DFT results

Within RPBE on r2SCAN geometries, Hf substituted at the Pd position in non-crystalline Pd80Si20 (mean of the per-site values) (remark: not checked against measurements; a learned potential made the glass; sites were chosen for an easy hop of the host's atom) is found to have a barrier to hop into a neighbouring Pd vacancy of 0.44 eV.